First-principles data

* Pd₅BiSe₂ (I4/mmm, #139): rVV10 C33 50.41 GPa, C44 19.17 GPa, Poisson's ratio (Hill) 0.356
* Sc2Pd3Sn2 (R3m): PBEsol C33 186.1 GPa, C44 36.53 GPa, Poisson's ratio (Hill) 0.366, polycrystalline longitudinal elastic wave velocity vl 4.534 km s⁻¹, speed of sound (shear waves, polycrystal) 2.084 km s⁻¹, Debye temperature from elastic constants 263.2 K
* Mg3Y3Pt2Al (P-62m): PBEsol C33 99.34 GPa, C44 49.67 GPa, Poisson's ratio (Hill) 0.333, polycrystalline longitudinal elastic wave velocity vl 4.277 km s⁻¹, speed of sound (shear waves, polycrystal) 2.140 km s⁻¹, Debye temperature from elastic constants 257.2 K
* Pt₂ZnGa₂ (P-3m1, #164): PBEsol C33 262.3 GPa, C44 47.96 GPa, Poisson's ratio (Hill) 0.358
* TiTaAlN (P-6m2, #187): PBEsol C33 341.1 GPa, C44 142.8 GPa, Poisson's ratio (Hill) 0.245, polycrystalline longitudinal elastic wave velocity vl 6.424 km s⁻¹, speed of sound (shear waves, polycrystal) 3.735 km s⁻¹, Debye temperature from elastic constants 521.1 K
* MgCd2Hg2Se5 (I-4m2): WC C33 59.65 GPa, C44 19.70 GPa, Poisson's ratio (Hill) 0.379, polycrystalline longitudinal elastic wave velocity vl 3.384 km s⁻¹, speed of sound (shear waves, polycrystal) 1.492 km s⁻¹, Debye temperature from elastic constants 163.7 K
* CaY₂GaO (P4/mmm, #123): HSE06 C33 142.5 GPa, C44 57.27 GPa, Poisson's ratio (Hill) 0.204, polycrystalline longitudinal elastic wave velocity vl 5.675 km s⁻¹, speed of sound (shear waves, polycrystal) 3.460 km s⁻¹, Debye temperature from elastic constants 413.7 K
* Mg₅Ga₄Al₄ (I4/m, #87): PBEsol C33 107.7 GPa, C44 23.15 GPa, Poisson's ratio (Hill) 0.314, polycrystalline longitudinal elastic wave velocity vl 5.077 km s⁻¹, speed of sound (shear waves, polycrystal) 2.642 km s⁻¹, Debye temperature from elastic constants 331.4 K
* Ti₆ZnTe₂ (P-62m, #189): PBEsol C33 169.6 GPa, C44 55.13 GPa, Poisson's ratio (Hill) 0.316, polycrystalline longitudinal elastic wave velocity vl 5.479 km s⁻¹, speed of sound (shear waves, polycrystal) 2.843 km s⁻¹, Debye temperature from elastic constants 365.4 K
* CaLaPd₄Ge₂ (P-6m2, #187): PBEsol C33 79.37 GPa, C44 26.34 GPa, Poisson's ratio (Hill) 0.317, polycrystalline longitudinal elastic wave velocity vl 3.919 km s⁻¹, speed of sound (shear waves, polycrystal) 2.029 km s⁻¹, Debye temperature from elastic constants 251.2 K
* BaAlP₂O₈ (P-3m1, #164): PBEsol C33 88.38 GPa, C44 37.17 GPa, Poisson's ratio (Hill) 0.267, polycrystalline longitudinal elastic wave velocity vl 6.233 km s⁻¹, speed of sound (shear waves, polycrystal) 3.517 km s⁻¹, Debye temperature from elastic constants 489.9 K
* Cs₃RbK₂Sb₂ (P3m1, #156): r²SCAN C33 21.27 GPa, C44 4.75 GPa, Poisson's ratio (Hill) 0.269, polycrystalline longitudinal elastic wave velocity vl 2.407 km s⁻¹, speed of sound (shear waves, polycrystal) 1.354 km s⁻¹, Debye temperature from elastic constants 121.7 K